Within MACE-MPA-0 (machine-learned potential), YGe₃ [I4/mmm] is found to have a second-order elastic constant C44 of 39.20 GPa and a polycrystalline Poisson's ratio ν (Hill average) of 0.316.
LiICl₂ [P6₃/mmc] was studied in MACE-MPA-0 (machine-learned potential), where its second-order elastic constant C44 equals 6.76 GPa, its polycrystalline Poisson's ratio ν (Hill average) equals 0.326, its v_L (polycrystal) equals 3.541 km/s, its transverse wave speed c_T in a polycrystalline solid equals 1.798 km/s and its Θ_D (elastic) equals 198.6 K.
Sc₂MnCuC [P4/mmm] was studied in DFT (LDA) (remark: not the ground state; doubtful), where its second-order elastic constant C44 equals 45.90 GPa, its polycrystalline Poisson's ratio ν (Hill average) equals 0.285, its v_L (polycrystal) equals 6.845 km/s, its transverse wave speed c_T in a polycrystalline solid equals 3.753 km/s and its Θ_D (elastic) equals 516.5 K.
NiAuCu2In8 [I4/mmm] was studied in DFT-PBEsol, where its second-order elastic constant C44 equals 37.34 GPa, its polycrystalline Poisson's ratio ν (Hill average) equals 0.316, its v_L (polycrystal) equals 3.743 km/s, its transverse wave speed c_T in a polycrystalline solid equals 1.942 km/s and its Θ_D (elastic) equals 235.4 K.